Computed values

With DFT-PBEsol, we obtain for the (001) surface of Ti6CrGa5 [Immm] (6.0 Å film) a vacuum work function of 4.30 eV. Calculations on the (100) surface of Y2RhSn [P21/m] (5.8 Å film) with DFT-r2SCAN yield a vacuum work function of 3.85 eV. With DFT-PBEsol, we obtain for AlMo4S8(001) surface [I-4m2, tetragonal] (9.7 Å slab) a vacuum work function of 5.03 eV. With DFT-PBEsol, we obtain for the (010) face of cobalt pyrovanadate (Co2V2O7) [C2/m, monoclinic] (12.7 Å slab) a vacuum work function of 5.81 eV. With DFT-r2SCAN, we obtain for Hf4NiSn(101) surface [P4/mcc, tetragonal] (4.2 Å slab) a vacuum work function of 4.04 eV. Calculations on the (11-20) face of tungsten dinitride (WN2) [P6422, hexagonal] (12.6 Å slab) with HISS+SOC yield a vacuum work function of 5.63 eV. With DFT-PBEsol, we obtain for the (0001) surface of Co3Al4 [R-3m] (12.8 Å film) a vacuum work function of 4.48 eV. With SOGGA, we obtain for Al2AuBaGe(100) surface [I4mm, tetragonal] (8.9 Å slab) a vacuum work function of 3.49 eV. Calculations on the (001) surface of Mo5Al3 [I4/mcm] (4.4 Å film) with DFT-r2SCAN yield a vacuum work function of 4.17 eV. Calculations on AlCCrTa(11-20) surface [P-6m2, hexagonal] (7.4 Å slab) with N12 (remark: doubtful) yield a vacuum work function of 3.48 eV. With DFT (LDA), we obtain for the (010) surface of Pb4SSeTe2 [C2/m] (6.6 Å film) a vacuum work function of 4.43 eV. With r2SCAN+rVV10, we obtain for vanadium incorporated on the tungsten sublattice in a sheet of Ag2Se4W (site fraction 1/4) a vacuum work function of 5.59 eV. Calculations on a (100) film of Ir4Al (about 9 Å thick ({310} on the underlying cubic axes), with Co for the outermost Ir) with DFT-HSE06 (remark: doubtful) yield a vacuum work function of 4.59 eV. Calculations on a (001) film of CaRuO3 (about 8 Å thick) with optPBE-vdW (remark: doubtful) yield a vacuum work function of 4.48 eV. With DFT-r2SCAN, we obtain for MnPdSi2Y(100) surface [I-4m2, tetragonal] (6.0 Å slab) a vacuum work function of 4.27 eV. Calculations on Pd3Pt4(010) surface [Immm, orthorhombic] (7.8 Å slab) with DFT-HSE06 yield a vacuum work function of 5.49 eV. Calculations on HfNZr2(11-20) surface [R-3m, rhombohedral] (6.4 Å slab) with DFT (LDA) yield a vacuum work function of 2.72 eV. Calculations on a (100) film of BaPdSn3 (ca. 10 Å thick) with DFT-PBEsol yield a vacuum work function of 3.82 eV. Calculations on Al2Cu2Zn(100) surface [Pmmn, orthorhombic] (8.1 Å slab) with DFT-r2SCAN yield a vacuum work function of 4.62 eV. With DFT-PBEsol, we obtain for Mo2V7W2(100) surface [C2/m, monoclinic] (10.8 Å slab) a vacuum work function of 3.61 eV. With DFT-PBEsol, we obtain for the (100) face of trinickel silicide (Ni3Si) [I4/mmm, tetragonal] (8.7 Å slab) a vacuum work function of 4.87 eV. Calculations on a (110) film of Pd2Pt3 (~8 Å slab cut parallel to the {100} planes of the cubic parent structure) with DFT-PBEsol yield a vacuum work function of 5.50 eV. With r2SCAN+rVV10, we obtain for Rh4Sc2SnZn(10-10) surface [R-3m, rhombohedral] (6.4 Å slab) a vacuum work function of 3.99 eV. Calculations on a (110) film of IrScYZn (ca. 10 Å thick) with optB88-vdW yield a vacuum work function of 2.79 eV.